{"compound": "GaAl3", "space_group": "P21/m", "method": "DFT (r2SCAN)", "calculated bandgap [eV]": 0.00}
{"compound": "rhombohedral ordered Al0.5Ga1.5O3", "space_group": "#146", "system": "Zr on the Al site (ZrAl), substituted fraction x = 1/4", "method": "DFT-PBEsol", "unit cell dimension a [Å]": 5.019, "lattice constant c [Å]": 13.53, "average nearest-neighbor distance at the 6-coordinate dopant site [Å]": 2.081, "volume change per atom [%]": 4.565}
{"compound": "hexagonal ordered ZnS0.5Se0.5(10-10) surface", "space_group": "#186", "system": "film thickness 10.3 Å", "method": "Stillinger-Weber (force field)", "E_surf [J/m2]": 0.90}
{"compound": "orthorhombic ordered TiSi0.75Ge0.25", "space_group": "#69", "method": "DFT (r2SCAN)", "average DOS within approximately ±0.4 eV of the Fermi level [states/eV per atom]": 0.563}
{"compound": "PbSn3O4", "space_group": "Amm2", "system": "sheet, 1 layer", "method": "HSE06@PBE", "calculated bandgap [eV]": 3.39}
{"compound": "cubic Y3InC", "space_group": "#221", "system": "neutral In-site vacancy (VIn), 35 atoms per supercell, pure elements as reference", "method": "MACE-MPA-0 (machine-learned potential)", "defect formation enthalpy ΔH_f [eV]": 3.15}
{"compound": "Sc5InN6", "space_group": "C2/m", "system": "(100) surface, 9.5 Å film", "method": "PET-OMat-S (machine-learned potential)", "E_surf [J/m2]": 2.49}
{"compound": "TaCo2Cu", "space_group": "P3m1", "method": "DFT (r2SCAN)", "average DOS within approximately ±0.2 eV of the Fermi level [states/eV per atom]": 0.711, "⟨v_F⟩ [10⁵ m/s]": 3.609, "near-E_F spin polarization [%]": -36.42, "maximum site-projected spin moment [μ_B]": 1.989}
{"compound": "hexagonal MoOs(11-20) surface", "space_group": "#187", "system": "film thickness 6.9 Å", "method": "PET-OMAD-S (machine-learned potential)", "E_surf [J/m2]": 3.14}
{"compound": "cubic Ba2ZrTaO6", "space_group": "#225", "method": "DFT (r2SCAN)", "average DOS within approximately ±0.4 eV of the Fermi level [states/eV per atom]": 0.197, "Voigt–Reuss–Hill shear modulus [GPa]": 95.45, "VRH Young's modulus [GPa]": 242.7, "maximum zone-centre phonon frequency ω_max of the modelled cell [cm-1]": 753.2, "ν_VRH": 0.272, "polycrystalline longitudinal sound velocity [km s⁻¹]": 6.381}
{"compound": "orthorhombic Ti2N2O", "space_group": "#36", "method": "hybrid DFT (HSE06)", "remark": "doubtful: the cells may differ in a second way, such as a distortion that only some of them made, so their differences needn't come from the stated change", "calculated bandgap [eV]": 3.18}
{"compound": "monoclinic ordered GeSb2Se1.5Te2.5", "space_group": "#8", "system": "isolated sheet, N = 2 layers", "method": "DFT (r2SCAN)", "remark": "doubtful", "E_vac − E_CBM [eV]": 5.82}